Calculations on an added F atom (bonded to 1 Si at 1.66 Å; 0.6 Å into the Si from the interface) at a regular Si-Si bond with added F (charge +1; 0.9 Å into the Si from the interface) in a stack of Si4O5N2 film on the Si(001) substrate with DFT-HSE06 (remark: one small model of the interface) yield a net charge on F from ground-state IAO population analysis of -0.51 e.